Simulation summary

Compound	Space group	Case	Theory	Remark	Result
gas-phase dissociation TeCl(OEt)⁺ → Te(OEt) + Cl⁺	-	-	ωB97M-V//ωB97X-D3(BJ)	not checked against measurements	ΔE of dissociation at 0 K 7.49 eV
gaseous Ge(OEt)⁻	-	triplet, anion of: ethoxogermanium	ωB97M-V//ωB97X-D3(BJ)	the singlet is spin-contaminated, so the true gap is probably about twice this	ΔE_elec(singlet − triplet) 0.18 eV
a-Si:H with C_H = 10 at.% (simulation cell: H12Si108)	-	one HF molecule, at one cell's bottleneck, in a ring of 11 Si atoms, centred 1.46 Å from the nearest atom of the undisturbed glass, closest contact H to H 1.22 Å, at the transition state	r2SCAN+rVV10	a learned potential made the glass; for the intact gas, which may also react with the glass; a lower path may be missing	net charge of the molecule from Bader analysis -0.17 e; molecular bond length 0.994 Å; largest shift in position of a host atom 0.69 Å; strain energy of the glass network 0.51 eV
atomic Cl adsorbed on Si-terminated MnP-type RhSi(011) (axes b < a < c) precovered with 3.8 (Cp) per nm²	-	1.58 nm² cell	RPBE//rev-vdW-DF2	the same calculation in rev-vdW-DF2 missed its lab check on clean surfaces; the layer rearranges into a higher form than its reference, and a lower one may exist; the search may have missed a lower arrangement of the layer; the clean surface's cell may differ in width	change in adsorption energy relative to the clean surface (positive = weaker binding) 1.55 eV
OH-terminated amorphous SiO2 (4.1 OH nm⁻²)	-	F atom (bonded to O of the surface) of reacted F2 (split into F (on Si) and FHO (with OH from the slab, with no bond to the surface)), coverage 0.69 per nm²	PBEsol ΔSCF on r2SCAN+rVV10 geometries	its lab check passed, but had no case like this; one small patch, and a learned potential made the glass; the surface is metastable, as it has a lower form; other products may be lower; less sure, as electrons probably drifted into a level that the hole pulls down	F 1s BE (vs. E_vac of the adsorbate-free surface, one-point calibration to experiment) 692.59 eV
Te-site Bi in free-standing 2H-MoTe2 single layer	-	-	r2SCAN+rVV10	a lower bound, as the guest's own compounds aren't counted; not checked against measurements	neutral-state formation energy at Mo-rich chemical potentials, with solid bismuth as the Bi source 1.21 eV; neutral-state formation energy at Te-rich chemical potentials, with solid bismuth as the Bi source 1.54 eV
process WF3Cl2(g) + e⁻ → WF2Cl2(g) + F⁺(g) + 2e⁻	-	-	r2SCAN-D4//ωB97X-D3(BJ)	not checked against measurements	minimum energy thermochemically required for the reaction at 0 K 22.57 eV
rupture of the Si–N linkage upon HF2⁻ attack on Si(NH2)2(OH)–N(SiH3)2 (a molecular model of silicon nitride) in aqueous media	-	3 further explicit waters, etchant at 1 mol/L, associative path	PBE0-D3(BJ)/SMD//B3LYP-D4	this method missed its lab check; in ωB97M-V/SMD it lies below a neighboring minimum, so is no barrier from that side	G(TS2, 2 H transfers) − G(separated reactants) at 25 °C 21.6 kJ/mol
interstitial H in amorphous InGaZnO4 of low density (5.24 g/cm³)	-	32 sampled sites that can trap electrons, Fermi level at the conduction band minimum	DFT (r2SCAN)	a learned potential made the glass	proportion of sites with equilibrium charge state +1 100 %
zinc blende AlN doped with 41.7% Er on the cation sites	-	stress-free, one quasi-random Al28Er20N48 cell	DFT (LDA)	not checked against measurements	a-axis length 4.661 Å
gaseous RuBr2(CO)4	-	name: dibromotetracarbonylruthenium	ωB97M-V without VV10//ωB97X-D3(BJ)	-	permanent dipole moment 5.21 D
SiO2/Si0.25Ge0.75(001) with the substrate at its relaxed lattice constant	-	Si atom (bonded to 1 O at 1.66 Å, 2 Ge at 2.41 to 2.43 Å and 1 Si at 2.44 Å; 0.7 Å into the Si0.25Ge0.75 from the interface) in a stack	hybrid DFT (HSE06)	one small model of the interface; the alloy is an ordered stand-in	ground-state IAO charge of Si 0.57 e
hexagonal GaN	-	gallium vacancy neighboring boron on the gallium site, net spin 1 μB at charge -2 and 0 μB at charge -3	HISS	such barriers missed their lab check, and real ones can be far lower	classical e⁻ capture barrier (CCD curve crossing, q_initial = -2) 0.07 eV; ΔEb for e⁻ capture (Marcus), initial charge state -2 0.08 eV; Marcus barrier for hole capture in charge state -3 1.13 eV
an N vacancy near the interface of Al2O3 on Al0.25Ga0.75N(0001)	-	6.1 Å into the Al0.25Ga0.75N from interface 2, the N face, (000-1), of Al0.25Ga0.75N against Al2O3, total charge +2, reaction: H in the N vacancy → the vacancy + H on a nearby anion	hybrid DFT (HSE06)	one path at one site in one model; not checked against measurements	energy barrier from the initial state to the transition state 2.27 eV
wz-AlN with a cation-site Sc concentration of 50%	-	(0001) film at +1% biaxial strain, one quasi-random Al24Sc24N48 cell, lowest unconstrained path found for polarization reversal in 48 formula units	r2SCAN+rVV10	not checked against measurements	switching barrier Eb 25.6 meV per formula unit
bare platinum(111)	-	reaction HfCl4 → HfCl3* + Cl* at a full inhibitor layer of acetic acid (bound by AcOH → C2H3O2* + ½ H2; 7.2 per nm²), less one molecule per cell,, 1.67 nm² cell	rev-vdW-DF2//r2SCAN+rVV10	not checked against measurements; includes a rearrangement of the surface; the inhibitors move aside, over an unknown barrier	adsorbed-product state energy with respect to the isolated reactants -1.27 eV
IrAl (CsCl prototype), Σ3 (111)[1-10] symmetric tilt grain boundary, S on Al site	-	one solute atom per 0.62 nm²	DFT (PBEsol)	not checked against measurements; the fracture surfaces are metastable	Rice-Wang change in work of separation per solute atom, solute at its most stable site on either fracture surface (negative if embrittling) -2.91 eV
wurtzite AlN with Gd on 16.7% of the cation sites	-	(0001) film at 0% biaxial strain, one quasi-random Al40Gd8N48 cell, single domain	DFT (PBEsol)	not checked against measurements	C11 293 GPa; C12 132 GPa; C13 114 GPa; C33 276 GPa; C44 85 GPa
single N-for-O substitution in an amorphous oxide with cation composition In:Ga:Zn = 2:1:3	-	-	hybrid DFT (HSE06)	a learned potential made the glass; not checked against measurements, and a related check on crystals missed; the sites that gave a value needn't be typical	intersite standard deviation of the energy change on filling the oxygen vacancy (per ½N2 consumed, vacant site charge 0, filled site charge -1, εF at the CBM) 0.46 eV; intersite standard deviation of the energy change on filling the oxygen vacancy (per ½N2 consumed, vacant site charge +2, filled site charge -1, εF at the CBM) 0.69 eV
ScCu4In	F-43m	r2SCAN structure	PBEsol + Boltzmann transport with a constant relaxation time	the same calculation in r2SCAN missed its lab check on Hall coefficients for a constant mean free path; the mean Hall coefficient's sign depends on the scattering that is assumed	weak-field ordinary Hall coefficient at 295 K -120 ×10⁻¹⁰ m³/C
intermediate species in the vapor-phase ligand exchange of InF3 with Al(CH3)2Cl producing InClF2 and Al(CH3)2F	-	singlet, with both the old and the new bonds	ωB97X-D3(BJ)	-	Al–F distance (bond formed in the reaction) 1.80 Å; Mayer bond order of the new Al–F bond made by the reaction 0.65
gas-phase reaction Nb(CH3O)5 → Nb(CH3O)4 + CH3O	-	-	r2SCAN+rVV10//PBE0-D3(BJ)	not checked against measurements	ΔHr(T = 298 K) 375.2 kJ/mol
Heusler LuCu2In	Fm-3m	averaged over orientations, single crystal with fully diffuse surfaces	RPBE + a Boltzmann size-effect model	not checked against measurements; its bulk resistivity comes from a calculation that missed its lab check	film resistivity ρ at t = 5 nm, T = 295 K 28.8 μΩ·cm; film resistivity ρ at t = 10 nm, T = 295 K 21.9 μΩ·cm; film resistivity ρ at t = 20 nm, T = 295 K 18.3 μΩ·cm; film resistivity ρ at t = 50 nm, T = 295 K 16.2 μΩ·cm
hydroxylated m-ZrO2(-111) surface (4.5 bridging OH/nm²)	-	reaction O-H* + MoCl5 → O-MoCl4* + HCl at a full inhibitor layer of aniline (bound by aniline + OH* → C6H6N* + H2O; 2.3 per nm²), less one molecule per cell,, 1.33 nm² cell, gas at 10 Pa	transition-state theory on optB88-vdW//r2SCAN+rVV10	not checked against measurements; its electronic state is in doubt; with estimated vibrations	log10 of net reaction events per site per second at 250 °C, disregarding competing reactions 4.1; log10 of net reaction events per site per second at 400 °C, disregarding competing reactions 4.1; log10 of net reaction events per site per second at 550 °C, disregarding competing reactions 4.0
Si-I	-	hydrogen at an interstitial site neighboring a substitutional tin atom, net spin 0 μB at charge +1 and 1 μB at charge 0, in a metastable form at charge 0	DD-r2SCAN	one charge is never the lowest (negative U); such barriers missed their lab check, and real ones can be far lower	ΔEb for e⁻ capture (Marcus), initial charge state +1 0.03 eV
gas-phase reaction Zn(tBu)2 → Zn(tBu) + tBu	-	-	PBE0-D3(BJ)	the same calculation in ωB97M-V missed its lab check	bond dissociation enthalpy (BDE) at 298 K 211.7 kJ/mol; reaction entropy at a temperature of 298 K and a pressure of 1 bar 197 J/(mol K)
cubic SrTiO3	-	chromium at an interstitial site	DD-RSH-CAM	a lower state may be missing; less sure for a partly filled d or f shell; an unsure finite-size correction; this method missed its lab check	(5+/4+) defect level above the top of the valence band 0.69 eV; (5+/4+) defect level below the bottom of the conduction band 3.58 eV
interstitial O in amorphous In-Zn oxide (In:Zn = 5:1)	-	at a site where it rests at charge 0 as a peroxide ion, with O bonded to In at 2.11 Å, In at 2.17 Å, and O bonded to In at 2.12 Å, In at 2.16 Å, Fermi level at the conduction band minimum, against ½O2	hybrid DFT (HSE06)	a learned potential made the glass; not checked against measurements, and a related check on crystals missed; one site in one model; includes a lasting rearrangement of the glass	energy required to form the defect in charge state -2 -0.11 eV
elementary step HI* + O* → OH* + I* on TaSi2(10-12) with Si termination	-	-	optB88-vdW//rev-vdW-DF2	the same calculation in rev-vdW-DF2 missed its lab check; the surface itself rearranges	activation energy relative to the separately adsorbed reactants 0.07 eV
decomposition of surface-bound CCH2OH to surface-bound CCHOH and hydrogen adatom on Ru(0001)	-	-	harmonic transition-state theory on rev-vdW-DF2	this method missed its lab check on barriers	log₁₀ of the forward rate constant kf (s⁻¹) at 200 °C 12.8; log₁₀ of the forward rate constant kf (s⁻¹) at 300 °C 12.9; log₁₀ of the forward rate constant kf (s⁻¹) at 400 °C 12.9; log10 of the reverse rate constant in s⁻¹ at 300 °C, per site at unit coverages 7.7
initially bare RuAl(110), after adsorbing 1.0 O per nm²	-	removal of one surface atom as Ru(g), 1.00 nm² cell	rev-vdW-DF2//r2SCAN+rVV10	not checked against measurements; an upper bound; r2SCAN+rVV10's magnetism here may be an artefact	energy required for removal at the least strongly held site found, any ligands being taken from the surface 7.87 eV
wurtzite Al0.67Sc0.33N with Ga on 16.7% of the cation sites	-	(0001) film at +3% biaxial strain, one quasi-random Al24Sc16Ga8N48 cell, uniform polarization reversal through the layered hexagonal structure	DFT (PBEsol)	the same calculation in r2SCAN+rVV10 missed its lab check; real films switch at far lower fields	theoretical intrinsic coercivity from the steepest slope of the polarization-reversal path, forward 9.9 MV/cm; intrinsic coercive field from max. dE/dP along the path, backward switching 9.7 MV/cm